Calculations on monoclinic Nb2TaV2Al (C2/m) (+3% shear strain between [001] and [010]) with SOGGA yield an electronic density of states near the Fermi level (within about 0.2 eV) of 0.941 states/eV per atom, a ΔE vs. the undeformed cell of 3.325 meV/atom and a tangential stress of 2.266 GPa. Calculations on tetragonal CaAu2Sn7 (I4/mmm) with LDA (VWN) yield an electronic density of states near the Fermi level (within about 0.2 eV) of 0.477 states/eV per atom. With OFR2, we obtain for orthorhombic Ni3Au2AgSb2 (Amm2) an electronic density of states near the Fermi level (within about 0.2 eV) of 0.515 states/eV per atom. With HSE06, we obtain for monoclinic Ag3BiSe4 (C2/m) an electronic density of states near the Fermi level (within about 0.2 eV) of 0.302 states/eV per atom. With r2SCAN+SOC, we obtain for rhombohedral Ta2Nb3Ti2 (R-3m) (on the lattice of Ta2W3Ti2) an electronic density of states near the Fermi level (within about 0.2 eV) of 1.527 states/eV per atom. Calculations on cubic YbCu2 (Fd-3m) (on the lattice of YbPt2) with r2SCAN-L (remark: 4f moments left out) yield an electronic density of states near the Fermi level (within about 0.2 eV) of 0.662 states/eV per atom and a maximum spin magnetic moment on a single atom of 0.014 μB. Calculations on Lu2CS (R-3m) (on the lattice of Y2CS) with LDA yield an electronic density of states near the Fermi level (within about 0.2 eV) of 0.042 states/eV per atom. Calculations on orthorhombic bromine (Br) (Immm) with PBEsol+D3(BJ) yield an electronic density of states near the Fermi level (within about 0.2 eV) of 0.511 states/eV per atom, a mean Fermi velocity ⟨v_F⟩ of 8.592 10⁵ m/s and a structural energy difference relative to the Cmce form of 67.53 meV/atom. Calculations on AsTe (Fm-3m) (+1% uniaxial strain along [001], other dimensions held) with PBEsol yield an electronic density of states near the Fermi level (within about 0.2 eV) of 0.508 states/eV per atom, a mean Fermi velocity ⟨v_F⟩ of 15.50 10⁵ m/s, a ΔE vs. the undeformed cell of 1.029 meV/atom and a uniaxial normal stress (compression negative) of 1.502 GPa. Calculations on body-centered cubic zirconium with PBEsol yield an electronic density of states near the Fermi level (within about 0.2 eV) of 1.654 states/eV per atom and a mean Fermi velocity ⟨v_F⟩ of 4.299 10⁵ m/s. With PBEsol, we obtain for orthorhombic Fe3Pd3Mn2 (Pmmm) (+0.8% biaxial strain in the (001) plane) (remark: not the ground state) an electronic density of states near the Fermi level (within about 0.2 eV) of 1.067 states/eV per atom, a spin polarisation in the vicinity of the Fermi level of -53.40 %, a maximum spin magnetic moment on a single atom of 3.492 μB, a ΔE vs. the undeformed cell of 1.162 meV/atom and an average in-plane stress (σ_xx + σ_yy)/2 (tensile > 0) of 1.534 GPa. With r2SCAN, we obtain for TiAl3-type Pd3In (I4/mmm) an electronic density of states near the Fermi level (within about 0.2 eV) of 0.383 states/eV per atom and a mean Fermi velocity ⟨v_F⟩ of 6.837 10⁵ m/s. With PBEsol, we obtain for tetragonal Nb2FeIr2CoAl2 (P-4m2) an electronic density of states near the Fermi level (within about 0.2 eV) of 0.518 states/eV per atom, a spin polarisation in the vicinity of the Fermi level of 74.70 % and a maximum spin magnetic moment on a single atom of 1.317 μB. With r2SCAN, we obtain for rhombohedral MnIr2Al4 (R-3m) an electronic density of states near the Fermi level (within about 0.2 eV) of 0.262 states/eV per atom, a spin polarisation in the vicinity of the Fermi level of -28.21 %, a G_VRH of 85.33 GPa, a modulus of elasticity (Hill average) of 218.9 GPa, a C11 of 307.8 GPa and a C12 of 130.7 GPa. With AM05, we obtain for tetragonal Sr6AgIn (I4/mmm) (+1.5% uniaxial strain along [110], other dimensions held) an electronic density of states near the Fermi level (within about 0.2 eV) of 0.942 states/eV per atom. With PBEsol, we obtain for rhombohedral KPrS2 (R-3m) (+1.6% biaxial strain in the (0001) plane, other dimensions held) (remark: doubtful: the cells may be in different spin or electronic states, so their differences needn't come from the stated change) an electronic density of states near the Fermi level (within about 0.2 eV) of 2.137 states/eV per atom, a mean Fermi velocity ⟨v_F⟩ of 0.406 10⁵ m/s, a ΔE vs. the undeformed cell of 4.431 meV/atom and an average in-plane stress (σ_xx + σ_yy)/2 (tensile > 0) of 1.686 GPa. With r2SCAN, we obtain for Fe2Pd2Ni3 (C2/m) (-0.8% biaxial strain in the (001) plane) an electronic density of states near the Fermi level (within about 0.2 eV) of 0.817 states/eV per atom, a spin polarisation in the vicinity of the Fermi level of -69.18 % and a maximum spin magnetic moment on a single atom of 3.098 μB. With r2SCAN, we obtain for MoNiCuAl (P4mm) (+2% biaxial strain in the (100) plane) an electronic density of states near the Fermi level (within about 0.2 eV) of 0.497 states/eV per atom and a mean Fermi velocity ⟨v_F⟩ of 4.825 10⁵ m/s. Calculations on tetragonal gold(II) sulfate (AuSO4) (I-4) with AM05 (remark: doubtful: a missing or small moment may come from starting with too little spin, or none) yield an electronic density of states near the Fermi level (within about 0.2 eV) of 0.638 states/eV per atom. With r2SCAN, we obtain for orthorhombic vanadium monosulfide (VS) (Pnma) (-1.6% biaxial strain in the (010) plane) an electronic density of states near the Fermi level (within about 0.2 eV) of 0.860 states/eV per atom, a ΔE vs. the undeformed cell of 7.070 meV/atom and an average in-plane stress (σ_xx + σ_yy)/2 (tensile > 0) of -5.244 GPa. With PBEsol, we obtain for tetragonal Zr2Co2Sn (P4/mbm) (+3% uniaxial strain along [001]) an electronic density of states near the Fermi level (within about 0.2 eV) of 0.926 states/eV per atom, a ΔE vs. the undeformed cell of 5.194 meV/atom and a uniaxial normal stress (compression negative) of 3.165 GPa. With r2SCAN, we obtain for orthorhombic MnFe3Co3Pt (Pmm2) (+1.6% biaxial strain in the (010) plane) an electronic density of states near the Fermi level (within about 0.2 eV) of 0.578 states/eV per atom, a spin polarisation in the vicinity of the Fermi level of -53.65 %, a maximum spin magnetic moment on a single atom of 3.462 μB, a ΔE vs. the undeformed cell of 7.361 meV/atom and an average in-plane stress (σ_xx + σ_yy)/2 (tensile > 0) of 5.521 GPa. Calculations on monoclinic Ta2Nb7 (C2/m) (at 6 GPa) with HSE12s yield an electronic density of states near the Fermi level (within about 0.2 eV) of 1.145 states/eV per atom. With SG4, we obtain for hexagonal Cu3Rh (P63/mmc) an electronic density of states near the Fermi level (within about 0.2 eV) of 0.850 states/eV per atom. With LDA, we obtain for tetragonal ScHfPb (P4/nmm) an electronic density of states near the Fermi level (within about 0.2 eV) of 0.655 states/eV per atom. With r2SCAN+rVV10, we obtain for cubic CoCu4In (F-43m) (+1.6% biaxial strain in the (001) plane) (remark: doubtful: the average over energy may be far from the value at the Fermi level itself, and can even change the other way) an electronic density of states near the Fermi level (within about 0.2 eV) of 0.828 states/eV per atom. With WC, we obtain for Cr3Si-type Nb3Sb (+2% uniaxial strain along [001]) an electronic density of states near the Fermi level (within about 0.2 eV) of 0.589 states/eV per atom. Calculations on hexagonal aluminum antimonide (AlSb) (P63/mmc) with PBEsol+D3(BJ) yield an electronic density of states near the Fermi level (within about 0.2 eV) of 0.370 states/eV per atom and a mean Fermi velocity ⟨v_F⟩ of 8.162 10⁵ m/s. With r2SCAN, we obtain for tetragonal Pr2ZnSi (P4/mmm) (remark: doubtful) an electronic density of states near the Fermi level (within about 0.2 eV) of 1.071 states/eV per atom. With HISS, we obtain for orthorhombic MgTi4N5 (Immm) an electronic density of states near the Fermi level (within about 0.2 eV) of 0.225 states/eV per atom. With PBEsol, we obtain for Ca2Au5Al2 (P4/mmm) (+1% biaxial strain in the (100) plane) (remark: doubtful) an electronic density of states near the Fermi level (within about 0.2 eV) of 0.412 states/eV per atom. Calculations on monoclinic Mo2ZrTiSi4 (Pm) with PBEsol yield an electronic density of states near the Fermi level (within about 0.2 eV) of 0.701 states/eV per atom.